Compound	Symmetry	Method	Energy above the other polymorph in the random phase approximation [meV atom⁻¹]
w-BN	P6_3mc	the RPA on two polymorphs (on PBEsol's orbitals)	7